Calculated properties

[HSE06] Au8Cu in I4/mmm, tetragonal, (001) facet, 3.9 Å thin film: computed band gap = 0.00 eV
[SCAN] Zr2MoGe6 in C222, neutral Mo-on-Zr antisite, 36-atom cell, from the pure elements (remark: doubtful: it includes the strain energy of another functional's geometry): formation energy = 1.74 eV
[WC] ordered Cd0.5Zn0.5O in P3m1, trigonal (remark: doubtful: it includes the strain energy of another functional's geometry): formation energy = -1.18 eV per atom
[PBEsol] F4Fr2Ni in I4/mmm, tetragonal (remark: doubtful): electron effective mass = 6.33 electron masses
[LDA] NbCu2Zn3 in P4/mmm, (110) surface, 8.0 Å film (remark: doubtful: it includes the strain energy of another functional's geometry): surface energy = 2.24 J/m²
[PBEsol] BiC2GeHf4 in P-6m2, hexagonal, (11-20) facet, 6.7 Å thin film: surface energy = 2.03 J/m²
[PBEsol] CoGa2 in Cmcm, orthorhombic: elastic Debye temperature = 399.4 K
[r²SCAN] MnMoTa2 in P4/mmm, tetragonal, (110) facet, 6.6 Å thin film: mean distance to the nearest neighbour = 2.705 Å, distance between the film's outermost nuclei = 4.469 Å, shortest distance between two atoms = 2.690 Å
[BEEF-vdW] CaGe3Rh6Sb in P-6m2, hexagonal, Sn dopant on a Ge site, 1 out of 9: density of states within about 0.4 eV of the Fermi level = 0.412 states/eV per atom
[optB88-vdW] ordered W0.8Mo0.2C in P-6m2, hexagonal, O dopant on a C site (site 1 of 3), 20% O doping: density of states within about 0.4 eV of the Fermi level = 0.199 states/eV per atom
[PBEsol] C4Nb3Ti5 in Cm, monoclinic, neutral vacant C site (site 3 of 3), 24-atom cell, μi = μi(pure element): formation energy = 2.68 eV
[PET-MAD-S 1.6 (machine-learned potential)] CsZnBr3 in C2/m: bulk modulus = 11 GPa
[LDA] InRhY in P-62m, hexagonal, (10-10) facet, 19.2 Å thin film: computed band gap = 0.00 eV
[HSE06] Pb7S3Se4 in C2/m, monoclinic, neutral vacant S site (site 2 of 2), simulation box of 28 atoms: computed widest gap near the Fermi level = 0.527 eV, computed gap between filled and empty levels = 0.527 eV
[PBEsol] Sr2FeTaO6 in P21/c, (010) surface, 11.2 Å film (remark: not the ground state): surface energy = 1.14 J/m²
[HSE06] NpS in Fm-3m: magnetic moment = 1.89 μB per atom